Simulation summary

Crystal	Case	Method	Remark	C_Q(¹⁷O) [MHz]	EFG tensor asymmetry
amorphous InGaZnO₄ with a low mass density of 4.75 g cm⁻³	O atom (bonded to 1 In, 1 Ga and 2 Zn at 1.91 to 2.26 Å), quenched, defect-free, sample ID 1	r²SCAN	such values missed their lab check; a learned potential made the glass	-3.10	0.24